Simulation summary

[DFT (r2SCAN)] N3Y2Zr in I4/mmm, #139: calculated energy gap = 0.00 eV
[DFT (r2SCAN)] BaO5PtY2 in P4/mbm, #127: magnetic moment per atom = 0.00 Bohr magnetons per atom
[hybrid DFT (HSE06)] Ba3O5Si in I4/mcm, #140: E_f = -2.97 eV atom⁻¹
[r2SCAN+rVV10] Ca6CdMg2 in P4_2/mnm, #136: magnetic moment per atom = 0.00 Bohr magnetons per atom